Calculated properties

tetragonal La$_2$CuGeAl$_6$ (P4mm) / LAK / DOS near E$_F$ (about ±0.2 eV) 0.441 states/eV per atom
trigonal CaPbSO$_6$ (P312) / HSE06 / lowest zone-center optical phonon frequency (negative if imaginary) 79.71 cm⁻¹
CuIn4AlSe8 (P-42m) / r2SCAN / calculated direct band gap 0.632 eV
Zn3MoO6 (R3) / r²SCAN+D3(BJ)-ATM (remark: without LO-TO splitting) / ω$_{max}$(Γ) 801 cm⁻¹
orthorhombic ordered Bi$_2$Te$_{1.5}$S$_{1.5}$ (Pmn2$_1$) / r²SCAN+D3(BJ) / formation energy -0.32 eV atom⁻¹
tetragonal Mg$_5$Y$_3$ (I4/mmm) / PBEsol (remark: without LO-TO splitting) / ω$_{max}$(Γ) 237 cm⁻¹
tetragonal Rb$_2$Ca$_2$SbBi (P4mm), uniaxial strain ∥ [100]: +1.5% / mTASK / calculated direct band gap 3.430 eV
orthorhombic Hf$_2$Mo (Cmcm), uniaxial strain ∥ [010]: +2% / v2-sregTM / DOS near E$_F$ (about ±0.2 eV) 1.170 states/eV per atom
tetragonal TaCu$_2$Al (P4/mmm) / SevenNet-l3i5 (machine-learned potential) / Hill shear modulus 49.94 GPa / isotropic Young's modulus in the Voigt–Reuss–Hill (VRH) scheme 135.3 GPa / single-crystal elastic constant C11 237.3 GPa / single-crystal elastic constant C12 127.5 GPa / single-crystal elastic constant C13 128.4 GPa / single-crystal elastic constant C33 172.9 GPa
monoclinic Ca$_2$BiSbO$_6$ (C2/m) / SevenNet-0+D3(BJ) (machine-learned potential) (remark: without LO-TO splitting) / ω$_{max}$(Γ) 662 cm⁻¹
cubic Cr$_4$NiGaS$_8$ (F$\bar{4}$3m) / PET-OMat-S (machine-learned potential) / longitudinal sound velocity v$_l$ (polycrystalline) 5.950 km s⁻¹ / transverse elastic wave velocity in the polycrystal 3.383 km s⁻¹ / Debye temperature from elastic constants 432.7 K
tetragonal Sn$_2$C$_3$ (I$\bar{4}$m2) / r2SCAN / formation energy 1.18 eV atom⁻¹
monoclinic MgGa$_2$GeN$_4$ (Pm) / PBEsol / transverse elastic wave velocity in the polycrystal 4.186 km s⁻¹ / Debye temperature from elastic constants 612.9 K
tetragonal AgTi$_4$ (I4/mmm), +4.5% shear deformation between [100] and [001] / PBEsol (remark: without LO-TO splitting) / ω$_{max}$(Γ) 265 cm⁻¹
α-NSe / rev-vdW-DF2 / V/N 18.6 Å³ per atom
tetragonal NbRuRhAl (I$\bar{4}$m2) / PBEsol / V/N 14.5 Å³ per atom